DFT-r2SCAN run on SrRuCdH6 in Cm finished: average distance from the Sr site to its 10 nearest neighbors = 2.586 angstrom